DFT results

Formula, Symmetry, System, Method, Remark, Result
AlBa2O6W, #139, "neutral O_{i} center, periodic cell with 30 atoms", DFT-HSE06, -, density of states within about 0.4 eV of the Fermi energy 0.123 states/eV per atom
Ti6Pt7Al16, Fm-3m, "Pd substituting for Pt (site 1 of 2), 1 in 7", DFT-r2SCAN, -, density of states within about 0.4 eV of the Fermi energy 0.302 states/eV per atom
(010)-oriented BaIS surface, #12, 6.4 Å slab, WC, doubtful: it includes the strain energy of another functional's geometry, surface energy σ 0.25 J/m^2
Cr2B, -, "(010) film, about 7 Å thick", MS0, -, density of states within about 0.2 eV of the Fermi energy 0.988 states/eV per atom
gold(III) phosphate, #15, -, DFT-PBEsol, -, formation energy -1.40 eV atom⁻¹
Ruddlesden-Popper distrontium titanate, #139, "Ru_{Ti} center, 1/5 substitution", DFT-r2SCAN, -, net magnetic moment of the simulation cell (spin only) 2 Bohr magnetons; maximum local spin moment 1.438 Bohr magnetons
BeI3Rb, #12, "Se_{I} center (3-fold site), 1/18 substitution", DFT-HSE06, -, substitution energy 1.26 eV
AuNi2Pt2Sc, #44, -, DFT-r2SCAN, -, formation energy -0.58 eV atom⁻¹
CoCu2Ni3, #156, -, PET-OMat-S (machine-learned potential), -, C44 64.01 GPa; isotropic Poisson ratio (VRH) 0.309; isotropic aggregate VP 5.618 km/s; polycrystalline transverse sound velocity 2.956 km/s; elastic Debye temperature θD 441.5 K
AgGaSTe, Cc, "(010) surface, 12.7 Å film", HISS, -, CBM depth below vacuum 3.72 eV
C3Hf4N3Zr2, #25, "neutral V_{Hf} center (site 4 of 4), vs. pure elements, 24 atoms/cell", PET-OMat-S (machine-learned potential), -, formation energy E_f 4.82 eV
Al2Hf3, -, "(100) thin film, ~11 Å thick, outermost Al replaced by Sn", DFT-HSE06, -, calculated Eg 0.00 eV